Calculations on Sc2O2Te in P63/mmc with r²SCAN yield an interband ε2 (0.5 eV) of 0.00, an interband ε2 (0.75 eV) of 0.01, an interband ε2 (1 eV) of 0.23, an interband ε2 (1.25 eV) of 1.0, an interband ε2 (1.5 eV) of 3.1 and an interband ε2 (2 eV) of 3.7.
With r²SCAN, we obtain for Ru2GaP in P4/mmm an interband ε2 (3 eV) of 24 and an interband ε2 (5 eV) of 7.6.
Calculations on monoclinic Ca<sub>3</sub>Ga<sub>4</sub>Si<sub>2</sub> in C2/m with r²SCAN yield an interband ε2 (3 eV) of 18 and an interband ε2 (5 eV) of 6.9.
Calculations on rhombohedral Co<sub>2</sub>Ni<sub>3</sub> in R-3m with r²SCAN yield an interband ε2 (0.5 eV) of 50, an interband ε2 (0.75 eV) of 45, an interband ε2 (1 eV) of 37, an interband ε2 (1.25 eV) of 29, an interband ε2 (1.5 eV) of 27 and an interband ε2 (2 eV) of 20.
With r²SCAN, we obtain for cubic ScRhPtCu in F-43m an interband ε2 (0.5 eV) of 8.7, an interband ε2 (0.75 eV) of 41, an interband ε2 (1 eV) of 52, an interband ε2 (1.25 eV) of 37, an interband ε2 (1.5 eV) of 30 and an interband ε2 (2 eV) of 26.
Calculations on orthorhombic MgNiSn<sub>2</sub> in Cmcm with r²SCAN yield an interband ε2 (0.5 eV) of 51, an interband ε2 (0.75 eV) of 55, an interband ε2 (1 eV) of 56, an interband ε2 (1.25 eV) of 38, an interband ε2 (1.5 eV) of 33 and an interband ε2 (2 eV) of 24.
With r²SCAN+rVV10, we obtain for monoclinic Ba<sub>2</sub>Rh<sub>2</sub>Sb in C2/c an interband ε2 (3 eV) of 12 and an interband ε2 (5 eV) of 5.7.
With r²SCAN, we obtain for orthorhombic La<sub>3</sub>Zn<sub>2</sub>Ga<sub>9</sub> in Immm an interband ε2 (0.5 eV) of 84, an interband ε2 (0.75 eV) of 65, an interband ε2 (1 eV) of 46, an interband ε2 (1.25 eV) of 37, an interband ε2 (1.5 eV) of 33 and an interband ε2 (2 eV) of 28.
With r²SCAN, we obtain for LiTh2Si2 in P4/mbm an interband ε2 (3 eV) of 14 and an interband ε2 (5 eV) of 5.5.
Calculations on tetragonal V<sub>2</sub>MoSn in P4/mmm with r²SCAN yield an interband ε2 (0.5 eV) of 45, an interband ε2 (0.75 eV) of 40, an interband ε2 (1 eV) of 40, an interband ε2 (1.25 eV) of 32, an interband ε2 (1.5 eV) of 26 and an interband ε2 (2 eV) of 30.
Calculations on orthorhombic Ca<sub>2</sub>Ag<sub>3</sub>Al in Fmmm with r²SCAN yield an interband ε2 (0.5 eV) of 49, an interband ε2 (0.75 eV) of 43, an interband ε2 (1 eV) of 33, an interband ε2 (1.25 eV) of 24, an interband ε2 (1.5 eV) of 15 and an interband ε2 (2 eV) of 9.1.
With r²SCAN, we obtain for rhombohedral PdAlO<sub>2</sub> in R-3m an interband ε2 (0.5 eV) of 0.30, an interband ε2 (0.75 eV) of 4.4, an interband ε2 (1 eV) of 5.3, an interband ε2 (1.25 eV) of 4.3, an interband ε2 (1.5 eV) of 3.4 and an interband ε2 (2 eV) of 3.0.
Calculations on cubic Mn in Im-3m with r²SCAN yield an interband ε2 (0.5 eV) of 9.3, an interband ε2 (0.75 eV) of 4.7, an interband ε2 (1 eV) of 2.8, an interband ε2 (1.25 eV) of 4.4, an interband ε2 (1.5 eV) of 5.1 and an interband ε2 (2 eV) of 8.1.
Calculations on α-Bi with r²SCAN+rVV10 yield an interband ε2 (0.5 eV) of 86, an interband ε2 (0.75 eV) of 71, an interband ε2 (1 eV) of 67, an interband ε2 (1.25 eV) of 67, an interband ε2 (1.5 eV) of 61 and an interband ε2 (2 eV) of 46.
Calculations on orthorhombic Zr<sub>3</sub>AlO in Cmcm with r²SCAN yield an interband ε2 (0.5 eV) of 44, an interband ε2 (0.75 eV) of 38, an interband ε2 (1 eV) of 26, an interband ε2 (1.25 eV) of 21, an interband ε2 (1.5 eV) of 18 and an interband ε2 (2 eV) of 19.
Calculations on LaCuZn in C2/m with r²SCAN yield an interband ε2 (0.5 eV) of 80, an interband ε2 (0.75 eV) of 52, an interband ε2 (1 eV) of 48, an interband ε2 (1.25 eV) of 34, an interband ε2 (1.5 eV) of 26 and an interband ε2 (2 eV) of 18.